* TaVGe (space group P3m1): r2SCAN lowest optical phonon frequency at Γ (imaginary shown as negative) 123.0 cm⁻¹